Simulation summary

ωB97M-V//ωB97X-D3(BJ) predicts that the gas-phase dissociative electron attachment e⁻ + C5F10O → CF3CFC(O)CF3⁻ + CF3 (parent molecule: perfluoro(3-methyl-2-butanone)) (remark: not checked against measurements) has a 0 K thermochemical threshold energy of 0.20 eV.

ωB97M-V//ωB97X-D3(BJ) predicts that the electron-attachment-induced fragmentation of vapor-phase MoOF₃ into MoOF₂⁻ and neutral F (remark: not checked against measurements) has a 0 K thermochemical threshold energy of 2.88 eV.

B2GP-PLYP-D3(BJ)//ωB97X-D3(BJ) predicts that the gas-phase dissociative ionization e⁻ + WOF4(NHMe2) → WOF4 + HNMe2⁺ + 2 e⁻ (remark: not checked against measurements) has a 0 K thermochemical threshold energy of 9.49 eV.

B2GP-PLYP-D3(BJ)//ωB97X-D3(BJ) predicts that the gas-phase dissociative electron attachment e⁻ + InMe2(O2CH) → InMe(O2CH)⁻ + CH3 (remark: not checked against measurements) has a 0 K thermochemical threshold energy of 0.80 eV.

CCSD(T)//ωB97X-D3(BJ) predicts that dissociative electron attachment to gas-phase PH₂(CF₃) forming CF₃⁻ and PH₂ (remark: not checked against measurements) has a 0 K thermochemical threshold energy of 1.31 eV.

PBE0-D3(BJ)//ωB97X-D3(BJ) gives the gas-phase ion-pair formation e⁻ + ZnMe2(PMe3) → ZnMe(PMe3)⁺ + CH3⁻ + e⁻ (remark: not checked against measurements) a 0 K thermochemical threshold energy of 7.46 eV.

B2GP-PLYP-D3(BJ)//ωB97X-D3(BJ) predicts that the gas-phase dissociative electron attachment e⁻ + NHMe → CH3 + NH⁻ (parent molecule: methylaminyl radical) (remark: not checked against measurements) has a 0 K thermochemical threshold energy of 2.98 eV.

B2GP-PLYP-D3(BJ)//ωB97X-D3(BJ) gives the gas-phase ion-pair formation e⁻ + InH(OtBu) → In(OtBu)⁺ + H⁻ + e⁻ (remark: not checked against measurements) a 0 K thermochemical threshold energy of 8.47 eV.

B2GP-PLYP-D3(BJ)//ωB97X-D3(BJ) predicts that the reaction ZrCl(OH)(g) + e⁻ → ZrCl(g) + OH⁺(g) + 2e⁻ (remark: not checked against measurements; a ground state's spin is unsure) has a 0 K thermochemical threshold energy of 18.71 eV.

r²SCAN-D4//ωB97X-D3(BJ) predicts that the gas-phase ion-pair formation e⁻ + SiF3(NHMe) → SiF3⁻ + NHMe⁺ (rearranged) + e⁻ (remark: not checked against measurements) has a 0 K thermochemical threshold energy of 8.50 eV.

CCSD(T)//ωB97X-D3(BJ) gives the gas-phase reaction e + InF₂(NH₂) → InF(NH₂) + F⁺ + 2e (remark: not checked against measurements) a 0 K thermochemical threshold energy of 22.01 eV.

CCSD(T)//ωB97X-D3(BJ) predicts that the gas-phase dissociative ionization e⁻ + CF3OO → CF3O⁺ (much stretched) + O + 2 e⁻ (parent molecule: trifluoromethylperoxyl radical) (remark: not checked against measurements; DFT may falsely share the charge between the ion's pieces) has a 0 K thermochemical threshold energy of 15.35 eV.

PBE0-D3(BJ)//ωB97X-D3(BJ) predicts that the gas-phase ion-pair formation e⁻ + NiF(acac) → Ni(acac)⁺ + F⁻ + e⁻ (acac: acetylacetonato) (remark: not checked against measurements) has a 0 K thermochemical threshold energy of 8.51 eV.

CCSD(T)//ωB97X-D3(BJ) predicts that the gas-phase reaction e + HfBr₄ → HfBr₃ + Br⁺ + 2e (remark: not checked against measurements) has a 0 K thermochemical threshold energy of 16.17 eV.

PBE0-D3(BJ)//ωB97X-D3(BJ) predicts that the dissociative attachment process e + ZnCl₂(CO) → Cl⁻ + ZnCl(CO) in the gas phase (remark: not checked against measurements; a ligand is only loosely held, with no true bond) has a 0 K thermochemical threshold energy of 0.89 eV.

r²SCAN-D4//ωB97X-D3(BJ) predicts that the gas-phase dissociative electron attachment e⁻ + AsMe2(NHMe) → AsMe(NHMe)⁻ + CH3 (remark: not checked against measurements) has a 0 K thermochemical threshold energy of 1.84 eV.

r²SCAN-D4//ωB97X-D3(BJ) gives the gas-phase dissociative ionization e⁻ + SnMe3(Me-amd) → SnMe3 + Me-amd⁺ (rearranged) + 2 e⁻ (Me-amd: N,N'-dimethylacetamidinato) (remark: not checked against measurements) a 0 K thermochemical threshold energy of 11.13 eV.

B2GP-PLYP-D3(BJ)//ωB97X-D3(BJ) gives the gas-phase dissociative electron attachment e⁻ + Ta(vinyl)F4 → Ta(vinyl)F3 + F⁻ (remark: not checked against measurements) a 0 K thermochemical threshold energy of 2.78 eV.

B2GP-PLYP-D3(BJ)//ωB97X-D3(BJ) predicts that the gas-phase dissociative electron attachment e⁻ + BMeBr2 → BBr2⁻ + CH3 (remark: not checked against measurements) has a 0 K thermochemical threshold energy of 2.89 eV.

r²SCAN-D4//ωB97X-D3(BJ) gives the gas-phase dissociative ionization e⁻ + SiMe3(Me-amd) → SiMe2(Me-amd) + CH3⁺ + 2 e⁻ (Me-amd: N,N'-dimethylacetamidinato) (remark: not checked against measurements) a 0 K thermochemical threshold energy of 13.44 eV.

r²SCAN-D4//ωB97X-D3(BJ) gives the gas-phase dissociative ionization e⁻ + Se(CF3)Cl → Se(CF3)⁺ + Cl + 2 e⁻ (remark: not checked against measurements) a 0 K thermochemical threshold energy of 12.51 eV.

ωB97M-V//ωB97X-D3(BJ) gives the gas-phase dissociative electron attachment e⁻ + MeNH2 → CH2NH2 + H⁻ (parent molecule: methylamine) (remark: not checked against measurements) a 0 K thermochemical threshold energy of 3.13 eV.

ωB97M-V//ωB97X-D3(BJ) predicts that the gas-phase ion-pair formation e⁻ + Sn(acac)2 → Sn(acac)⁺ + acac⁻ + e⁻ (acac: acetylacetonato) (remark: not checked against measurements) has a 0 K thermochemical threshold energy of 6.52 eV.

B2GP-PLYP-D3(BJ)//ωB97X-D3(BJ) predicts that the gas-phase dissociative electron attachment e⁻ + BF3(py) → BF2(py)⁻ + F (py: pyridine) (remark: not checked against measurements) has a 0 K thermochemical threshold energy of 5.36 eV.